First-principles data

strontium aluminum phosphide (SrAl2P2) in R-3m
functional: HSE06
formation energy from the elements: -0.83 eV atom⁻¹

magnesium zinc selenide (MgZnSe2) in P3m1
functional: WC
formation energy from the elements: -0.92 eV atom⁻¹

titanium tin nitride (Ti2SnN) in R-3m
functional: rSCAN
remark: doubtful: it includes the strain energy of another functional's geometry
formation energy from the elements: -1.16 eV atom⁻¹

lead mercury telluride (PbHg3Te4) in P-43m
functional: revTPSS
formation energy from the elements: -0.07 eV atom⁻¹

Hf3NbCN3 in Immm
functional: rev-vdW-DF2
remark: doubtful: it includes the strain energy of another functional's geometry
formation energy from the elements: -1.67 eV atom⁻¹

lead zirconium titanium oxide (Pb3Zr2TiO9) in P3m1
functional: mBEEF
remark: doubtful: it includes the strain energy of another functional's geometry
formation energy from the elements: -2.63 eV atom⁻¹

aluminum silicide (Al4Si) in I4/m
functional: r2SCAN
formation energy from the elements: 0.11 eV atom⁻¹

H2Cl3 in Fdd2
functional: rVV10
formation energy from the elements: -0.05 eV atom⁻¹